Simulation summary

r2SCAN+D3(BJ) gives a free-standing 2D crystal of Hf₂Ti₂VSe₁₀ (C2/m, #12) (1L) a density of states within about 0.2 eV of the Fermi level of 0.253 states/eV per atom, a spin polarisation near the Fermi level of 62.54 % and a largest spin moment on one atom of 1.448 μB.

r2SCAN meta-GGA gives the V₃Ru₅ (1 0 0) surface (Pbam, #55) (5.2-Å-thick slab) a density of states within about 0.2 eV of the Fermi level of 0.909 states/eV per atom.

r2SCAN meta-GGA predicts that the TiNb₂Ru₆Al₃ (0 0 1) surface (Immm, #71) (6.5-Å-thick slab) (remark: doubtful) has a density of states within about 0.2 eV of the Fermi level of 0.612 states/eV per atom.

r2SCAN meta-GGA gives the Nb₃Ru (0 1 0) surface (Cmcm, #63) (9.0-Å-thick slab) a density of states within about 0.2 eV of the Fermi level of 1.022 states/eV per atom.

SOGGA gives the CoNiCu₂ (11-20) surface (R3m, #160) (7.4-Å-thick slab) a density of states within about 0.2 eV of the Fermi level of 0.969 states/eV per atom, a spin polarisation near the Fermi level of -61.57 % and a largest spin moment on one atom of 1.850 μB.

SOGGA predicts that the Hf₆N₅ (1 1 0) surface (C2/m, #12) (13.7-Å-thick slab) has a density of states within about 0.2 eV of the Fermi level of 0.414 states/eV per atom.

HISS predicts that the (001) surface of Pt2Ag3 (I4/mmm) (10.3 Å film) has a density of states within about 0.2 eV of the Fermi level of 0.287 states/eV per atom.

optB86b-vdW predicts that Mg₆RhAg (I4/mmm, #139) has a density of states within about 0.2 eV of the Fermi level of 0.340 states/eV per atom.

MS1 predicts that the Zr₂N (0 0 1) surface (I4₁/amd, #141) (11.9-Å-thick slab) has a density of states within about 0.2 eV of the Fermi level of 0.488 states/eV per atom.

HSE06 hybrid DFT gives a (11-20) slab of AuBi₂As (~10 Å thick, indexed on the ordered crystal's axes) (remark: doubtful) a density of states within about 0.2 eV of the Fermi level of 0.339 states/eV per atom.

mTASK predicts that the (001) surface of AuAsTe (C2/m) (19.7 Å film) has a density of states within about 0.2 eV of the Fermi level of 0.164 states/eV per atom.

DFT (PBEsol) predicts that the Hf₂Ti₃Ge₄ (0 1 0) surface (P2₁/c, #14) (3.4-Å-thick slab) has a density of states within about 0.2 eV of the Fermi level of 1.200 states/eV per atom.